Q: What does r2SCAN+rVV10 give for the reaction N2(g) → N2* (addition to dangling bonds; one N atom bonds to each site) at an atom of a step's edge and the lower terrace's nearest (bare C and bare Si) on otherwise H-terminated 4H-SiC(0001) with bilayer steps (surface supercell of 2.62 nm²)?
A: The product-state bond length of the newly formed N–C bond is 1.61 Å and the product-state bond length of the newly formed N–Si bond is 1.83 Å.